Calculated properties

Sr2Ir4InSn3 (#115) | r2SCAN | formation energy -0.51 eV per atom
Rb3Al2Bi3 (#63) | r²SCAN+rVV10 | formation energy -0.39 eV per atom
BaAgMnSe3 (#11) | r2SCAN | formation energy -1.10 eV per atom
Ti2NbCu2Zn5 (#127) | r2SCAN | formation energy -0.15 eV per atom
Co2Ir (#12) | r2SCAN | formation energy 0.05 eV per atom
Rb2FeGaSe4 (#70) | r²SCAN+rVV10 | formation energy -0.97 eV per atom
Ti6NbMn2 (C2/m) | r2SCAN | formation energy -0.03 eV per atom
Ti3AuN (#63) | r2SCAN | formation energy -1.10 eV per atom
Ba2AuP (R3m) | r²SCAN+rVV10 | formation energy -0.99 eV per atom
SrSO3 (#62) | r2SCAN | formation energy -2.36 eV per atom [lab value: SrSO3 (phase not stated): formation enthalpy = -1177 kJ/mol, or -2.44 eV/atom (298 K)]
PbCoHBP2O9 (P-1) | r²SCAN+U | formation energy -2.18 eV per atom
ZrSeSI2 (P-1) | r²SCAN+rVV10 | formation energy -1.07 eV per atom
BaIn2P2 (#10) | r²SCAN+rVV10 | formation energy -0.77 eV per atom
La3IrAu (Cmcm) | r2SCAN | formation energy -0.77 eV per atom
C10H9IO2S (#2) | r²SCAN+rVV10 | formation energy -0.11 eV per atom
Hf3FeRh2 (#123) | r2SCAN | formation energy -0.66 eV per atom